First-principles data

HISS run on As_Ga near the Al₂O₃/cation-terminated In₀.₅Ga₀.₅As(001) interface, 0.6 Å into the In0.5Ga0.5As from interface 1, the upper cation-terminated (001) face of In0.5Ga0.5As against Al2O3, at a site bonded to 2 As + 2 O (remark: one site in one model; one charge is only metastable; the same calculation in HSE06 missed its lab check) finished: defect transition level (-1/-2) above EV of In₀.₅Ga₀.₅As = 1.92 eV